Calculated properties

- InNbS2 [P-6m2]: r2SCAN+rVV10 crystallographic density Dx 5.53 g cm⁻³, energy relative to competing phases -29 meV per atom, cohesive energy Ec 4.95 eV atom⁻¹, DOS(EF) 0.35 per eV per atom
- PdAu2 [I41/amd]: r2SCAN meta-GGA crystallographic density Dx 16.70 g cm⁻³, energy relative to competing phases 2 meV per atom, cohesive energy Ec 3.75 eV atom⁻¹, DOS(EF) 0.32 per eV per atom